With r2SCAN+rVV10, we obtain for ordered SnSi$_{0.5}$Ge$_{1.5}$N$_4$ (Pm) (remark: doubtful: it includes the strain energy of another functional's geometry) a ΔH$_{mix}$ relative to Sn$_3$Ge$_3$N$_8$ (P$\bar{6}$) and Si$_3$Ge$_3$N$_8$ (P$\bar{6}$) of 55.62 meV atom⁻¹.